DFT results

* MgBe₂N₂(10-11) [P-3m1] deposited on BaSnO₃(100) [Pm-3m]: r2SCAN+rVV10 work of separation (WoS) 2.03 J/m2, minimum atom–atom distance between film and substrate 1.64 angstrom, interface dipole potential 0.0699 eV
* Zr(0001) [P6₃/mmc] deposited on Hf₂S(0001) [P6₃/mmc], coincidence cell 3: r2SCAN+rVV10 work of separation (WoS) 4.43 J/m2, minimum atom–atom distance between film and substrate 2.64 angstrom, work function of Zr minus that of Hf₂S -1.76 eV
* MoS₂(0001) [P6₃/mmc] deposited on InP(111)B [F-43m]: r2SCAN+rVV10 work of separation (WoS) 0.240 J/m2, minimum atom–atom distance between film and substrate 3.28 angstrom, interface dipole potential -0.0948 eV
* Cu(111) on ZrO2(001) (tetragonal zirconia structure): r2SCAN+rVV10 (remark: this method failed a lab check: a work of adhesion's change between two substrates) interfacial cleavage energy 0.860 J/m2, work of adhesion (capped at twice the metal surface energy) 0.858 J/m2, wetting angle 122 deg [expt.: Cu on ZrO2: work of adhesion = 0.65 J/m² (liquid metal)]